Computed values

VMoNbS6 [Cm] was studied in DFT (r2SCAN) (remark: doubtful: it includes the strain energy of another functional's geometry), where its E_f equals -1.06 eV/atom.
GaAl4N5 [I4/m, no. 87] (at 4 GPa) was studied in DFT (PBEsol), where its lowest optical-branch frequency at the BZ center (negative for an imaginary mode) equals 243.1 cm^-1, its average κ_L at room temperature equals 32.59 W/mK, its phonon thermal conductivity κ_ph in the plane normal to c at room temperature equals 32.77 W/mK, its lattice thermal conductivity κ_L along c at room temperature equals 32.24 W/mK and its direction-averaged lattice contribution to the thermal conductivity at room temperature with every element isotopically pure equals 32.84 W/mK.
VCuNi [P-6m2, no. 187] (with the lattice vectors of VPtNi) was studied in PET-OMat-S (machine-learned potential), where its lowest optical-branch frequency at the BZ center (negative for an imaginary mode) equals -106.4 cm^-1.
Within DFT (PBEsol), Ta2Se3 [P21/m, no. 11] (-1.2% isotropic strain within the (100) plane) is found to have an atomic volume of 19.1 Å3/atom.
BaScTe3 [C2/m, no. 12] was studied in DFT (PBEsol) (remark: doubtful), where its ε(0) equals 25.1.
Within SG4, TaWRu [Amm2, no. 38] is found to have a D(E) averaged from about 0.2 eV below to about 0.2 eV above E_F of 0.820 states/eV per atom.
AgInS2 [Pmn21, no. 31] was studied in DFT (PBEsol) (remark: without LO-TO splitting), where its maximum zone-center phonon frequency (no LO-TO splitting) equals 348 cm^-1.
Within DFT (PBEsol), hexagonal perovskite BaNiO3 is found to have a lowest optical-branch frequency at the BZ center (negative for an imaginary mode) of 30.84 cm^-1.